DFT results

The reaction Hf-O-H* + ZrCl4 → Hf-O-ZrCl3* + HCl (next cycle's ligand exchange; following O-H* + HfCl4 → O-HfCl3* + HCl and then O-HfCl3* + H2O → O-HfCl2(OH)* + HCl and then O-HfCl2(OH)* + H2O → O-HfCl(OH)2* + HCl and then O-HfCl(OH)2* + H2O → O-Hf(OH)3* + HCl; the grafted Hf is bonded to one O and one OH of the surface) on SiO2(101) surface (α-cristobalite) bearing 4.9 OH/nm² as single silanols (1.63 nm² cell) was studied in r2SCAN+rVV10, where its H-Cl distance at the transition state (a bond that the reaction forms) equals 1.33 Å, its Zr-O distance at the transition state (a bond that the reaction forms) equals 2.00 Å, its O-H distance at the transition state (a bond that the reaction breaks) equals 1.70 Å, its Zr-Cl distance at the transition state (a bond that the reaction breaks) equals 2.89 Å and its lower bound on the transition state's imaginary frequency equals 60 cm-1.